SrCaZn3 (Cmcm) by r²SCAN -> field gradient Vzz (Sr) -1.61 ×10²¹ V/m², field gradient's asymmetry (Sr) 0.43, quadrupole coupling size (Sr) 11.9 MHz, highest NQR line (Sr) 1.95 MHz, field gradient Vzz (Ca) -0.65 ×10²¹ V/m², field gradient's asymmetry (Ca) 0.25
LaHfNbO6 (P-31c) by r²SCAN -> bulk modulus 142 GPa
Sr2PdAl3 (R-3m) by r²SCAN -> colour CIELAB (L*) 84, colour CIELAB (a*) -1, colour CIELAB (b*) 9, colour CIELAB (C*) 9
FrPH2 (Pmmn) by r2SCAN+rVV10 -> mean Bader basin volume (Fr) 46.9 Å³, mean Bader basin volume (P) 35.0 Å³, mean Bader basin volume (H) 11.9 Å³
Sr3Ca12Mg (P4/mmm) by r²SCAN -> elastic constant (C11) 21.5 GPa, elastic constant (C12) 13.3 GPa, elastic constant (C13) 15.4 GPa, elastic constant (C33) 19.6 GPa, elastic constant (C44) 14.7 GPa, elastic constant (C66) 13.7 GPa
CaIrGa3Al (Pmma) by r²SCAN -> electrons per atom (filled shells, Al 3p) 2.0, band centre from the Fermi level (filled shells, Al 3p) -4.49 eV
ZrTi2Pd4Sb4 (I-42m) by r2SCAN shifted to the HSE06 gap -> theoretical onset above band gap 0.51 eV, onset of direct absorption at 10 per μm 1.69 eV, direct absorption at 589 nm 53 per μm, efficiency of an ideal solar cell 0.5 μm thick by direct absorption 19.0 %
La3Pd4 (R-3) by r²SCAN -> mean Bader charge (La) 1.46 e, mean Bader charge (Pd) -1.09 e
C6H9BBr3P (P21/c) by r2SCAN+rVV10 shifted to the HSE06 gap -> refractive index at long wavelengths 1.77, electronic permittivity 3.13, refractive index at 589 nm 1.80, birefringence at long wavelengths 0.027, birefringence at 589 nm 0.034, Abbe number 31
Li3CoO3 (P-1) by r2SCAN+U shifted to the HSE06 gap -> onset of direct absorption at 1 per μm 3.47 eV, theoretical onset above band gap 0.13 eV, onset of direct absorption at 10 per μm 3.98 eV, direct absorption at 589 nm 0.00 per μm, efficiency of an ideal solar cell 0.5 μm thick by direct absorption 1.3 %
BaCuF6 (P-1) by r2SCAN shifted to the HSE06 gap -> refractive index at long wavelengths 1.90, electronic permittivity 3.63, refractive index at 589 nm 2.30, birefringence at long wavelengths 0.141, birefringence at 589 nm 0.631, onset of direct absorption at 1 per μm 2.08 eV
Nd3TaO7 (Cmcm) by r²SCAN -> hole mass (along b) 1.1 m_e, hole mass (along a) 2.4 m_e, hole mass (along c) 4.9 m_e
La4W3N10 (I4/mmm) by r²SCAN -> reflectance (450 nm) 38 %, reflectance (550 nm) 37 %, reflectance (633 nm) 35 %, reflectance (650 nm) 34 %
SnNbSe2 (P-6m2) by r²SCAN -> field gradient Vzz (Sn) 13.3 ×10²¹ V/m², field gradient's asymmetry (Sn) 0.00, field gradient Vzz (Nb) -4.82 ×10²¹ V/m², field gradient's asymmetry (Nb) 0.00, quadrupole coupling size (Nb) 37.3 MHz, highest NQR line (Nb) 6.21 MHz
Mg6RhIr (Pmm2) by r²SCAN -> permittivity at 633 nm (ε1) -6.5, permittivity at 633 nm (ε2) 19
Ni4Rh4Zn (I4/mmm) by r²SCAN -> permittivity at 633 nm (ε1) -19, permittivity at 633 nm (ε2) 28